{"formula": "francium lithium fluoride (Fr₃Li₂F₅)", "sg": "#42", "xc": "r²SCAN with spin–orbit coupling", "valence spin splitting [meV]": 0.00, "conduction spin splitting [meV]": 0.00}
{"formula": "hafnium zirconium nitride (Hf₅Zr₂N₂)", "sg": "#12", "xc": "r2SCAN", "quadrupole coupling size (N) [MHz]": 0.166, "highest NQR line (N) [MHz]": 0.151}
{"formula": "intermetallic LaPd₇", "sg": "#225", "xc": "r2SCAN", "absorption of a small sphere in water (400 to 700 nm) [μm²/μm³]": 19, "absorption of a small sphere in water (700 to 1350 nm) [μm²/μm³]": 6.1}
{"formula": "magnesium titanium oxide (MgTi₂₃O₄₀)", "sg": "#8", "xc": "r²SCAN+U", "shear modulus [GPa]": 68.8, "Young's modulus [GPa]": 183, "Poisson ratio": 0.33, "density [g/cm³]": 3.87, "hydrostatic bulk modulus [GPa]": 178, "universal anisotropy index": 0.48}
{"formula": "Cu8Al2Si", "sg": "C2/m", "xc": "r2SCAN", "permittivity at 633 nm (ε1)": -8.3, "permittivity at 633 nm (ε2)": 12}
{"formula": "MgNi3Zn4", "sg": "P4/mmm", "xc": "r2SCAN", "electrons per atom (filled shells, Ni 3d)": 9.1, "band centre from the Fermi level (filled shells, Ni 3d) [eV]": -1.82, "electrons per atom (filled shells, Zn 3d)": 10, "band centre from the Fermi level (filled shells, Zn 3d) [eV]": -7.63}
{"formula": "intermetallic Pd₄PtSn", "sg": "#65", "xc": "r2SCAN", "electrons per atom (filled shells, Sn 5p)": 2.4, "band centre from the Fermi level (filled shells, Sn 5p) [eV]": -4.59}
{"formula": "cesium molybdenum chloride (Cs₃MoCl₆)", "sg": "#163", "xc": "r²SCAN+U+rVV10", "mean Bader charge (Cs) [e]": 0.88, "mean Bader charge (Mo) [e]": 1.76, "mean Bader charge (Cl) [e]": -0.73}